{"formula": "Pmmn CuTe(001) on Fm-3m PbTe(100)", "xc": "r2SCAN+rVV10 with HSE06 band edges", "remark": "this method failed a lab check: a barrier's change between two metals on one substrate", "φBn [eV]": 0.18, "φBp [eV]": 0.03}